First-principles data

RuTi (Pm-3m), dissolved Mg, rich limits set by the pure elements or spontaneous vacancies, ignoring other compounds by r²SCAN (remark: this method missed its lab check; may not be converged with the cell's size; this route is in doubt) => equilibrium activation energy of diffusion by Ti vacancies, from its most stable site (Ru-rich) 5.04 eV, equilibrium activation energy of diffusion by Ti vacancies, from its most stable site (Ti-rich) 7.14 eV
TiSi (Pnma), dissolved Pt, rich limits set by the pure elements or spontaneous vacancies, ignoring other compounds by PBEsol on r2SCAN geometries (remark: the same calculation in r2SCAN missed its lab check) => equilibrium activation energy of diffusion by Ti vacancies, from its most stable site (Ti-rich) 9.16 eV, equilibrium activation energy of diffusion by Ti vacancies, from its most stable site (Si-rich) 4.52 eV
TiSi2 (Cmcm, no. 63), Cr dissolved, chemical potentials bounded by the elemental phases or spontaneous vacancy formation, competing compounds not considered by r²SCAN (remark: this method missed its lab check; this route is in doubt) => equilibrium activation energy of diffusion by Ti vacancies, from its most stable site (Ti-rich) 9.12 eV, equilibrium activation energy of diffusion by Ti vacancies, from its most stable site (Si-rich) 6.05 eV
TiN (Fm-3m), dissolved Sb, rich limits set by the pure elements or spontaneous vacancies, ignoring other compounds by PBEsol on r2SCAN geometries (remark: the same calculation in r2SCAN missed its lab check) => equilibrium activation energy of diffusion by Ti vacancies, from its most stable site (Ti-rich) 6.01 eV, equilibrium activation energy of diffusion by N vacancies, from its most stable site (Ti-rich) 3.98 eV, equilibrium activation energy of diffusion by Ti vacancies, from its most stable site (N-rich) 3.47 eV, equilibrium activation energy of diffusion by N vacancies, from its most stable site (N-rich) 11.60 eV